the gas-phase protolysis ReCl5 + HI → ReCl4I + HCl
functional: transition-state theory with Eckart tunneling on PBE0-D3(BJ)//ωB97X-D3(BJ) (ωB97X-V for some structures)
remark: the same calculation in ωB97M-V missed its lab check on rates; strong spin-orbit coupling is left out
log10 of the rate constant in cm³ molecule⁻¹ s⁻¹ (100 °C, high-pressure limit): -14.3
log10 of the rate constant in cm³ molecule⁻¹ s⁻¹ (200 °C, high-pressure limit): -14.0
log10 of the rate constant in cm³ molecule⁻¹ s⁻¹ (300 °C, high-pressure limit): -13.8
log10 of the rate constant in cm³ molecule⁻¹ s⁻¹ (400 °C, high-pressure limit): -13.6

reaction of Ta(CH3O)2(NH2)3 with NH3 to form Ta(CH3O)(NH2)4 and CH3OH in the gas phase
functional: transition-state theory with Eckart tunneling on PBE0-D3(BJ)//ωB97X-D3(BJ)
remark: the same calculation in ωB97M-V missed its lab check on rates
log10 of the rate constant in cm³ molecule⁻¹ s⁻¹ (100 °C, high-pressure limit): -20.9
log10 of the rate constant in cm³ molecule⁻¹ s⁻¹ (200 °C, high-pressure limit): -19.5
log10 of the rate constant in cm³ molecule⁻¹ s⁻¹ (300 °C, high-pressure limit): -18.5
log10 of the rate constant in cm³ molecule⁻¹ s⁻¹ (400 °C, high-pressure limit): -17.8

the gas-phase protolysis SiH2I2 + CH3C(O)OH → SiH2IOC(CH3)(O) + HI
functional: transition-state theory with Eckart tunneling on PW6B95-D3(BJ)//ωB97X-D3(BJ)
remark: the same calculation in ωB97M-V missed its lab check on rates
log10 of the rate constant in cm³ molecule⁻¹ s⁻¹ (100 °C, high-pressure limit): -22.0
log10 of the rate constant in cm³ molecule⁻¹ s⁻¹ (200 °C, high-pressure limit): -20.5
log10 of the rate constant in cm³ molecule⁻¹ s⁻¹ (300 °C, high-pressure limit): -19.6
log10 of the rate constant in cm³ molecule⁻¹ s⁻¹ (400 °C, high-pressure limit): -18.9

the gas-phase protolysis BH2CH3 + H2 → BH3 + CH4
functional: transition-state theory with Eckart tunneling on PW6B95-D3(BJ)//ωB97X-D3(BJ)
remark: the same calculation in ωB97M-V missed its lab check on rates
log10 of the rate constant in cm³ molecule⁻¹ s⁻¹ (100 °C, high-pressure limit): -21.9
log10 of the rate constant in cm³ molecule⁻¹ s⁻¹ (200 °C, high-pressure limit): -20.0
log10 of the rate constant in cm³ molecule⁻¹ s⁻¹ (300 °C, high-pressure limit): -18.7
log10 of the rate constant in cm³ molecule⁻¹ s⁻¹ (400 °C, high-pressure limit): -17.8